{"compound": "wurtzite GaN", "space_group": "P63mc", "system": "Sn on Ga's site next to a vacancy of Ga, charge +1, spin 3/2, about Cs symmetry, nucleus: Ga with 4 N at 1.93 to 1.95 Å, 1.93 Å from the atom with the most spin, mean of 2 alike, the higher in isotropic coupling's size of 2 such", "method": "DD-PBE0 on HSE06 geometries", "remark": "the ground state is unsure", "C_Q(⁶⁹Ga) [MHz]": 9.34, "∫(ρ↑ − ρ↓) dV over the atom's Voronoi cell [electrons]": -0.004}
{"compound": "beta-Ga2O3", "space_group": "C2/m", "system": "nitrogen-calcium pair (N(O)–Ca(Ga)), charge +3, spin 1/2, on the O site with 3 Ga at a mean 1.91 Å and the Ga site with 6 O at a mean 2.00 Å, about C1 symmetry, nucleus: Ga with 5 O at 1.84 to 2.15 Å, 2.72 Å from the atom with the most spin", "method": "PBEsol on HSE06 geometries", "C_Q(⁶⁹Ga) [MHz]": 35.2, "∫(ρ↑ − ρ↓) dV over the atom's Voronoi cell [electrons]": 0.007}